CrNaSe₂ (space group R3̄m), vanadium substitutional on Cr, substitution level 1/7 by PBE => net magnetic moment of the simulation cell (spin only) 20 Bohr magnetons, maximum spin magnetic moment on a single atom 3.016 Bohr magnetons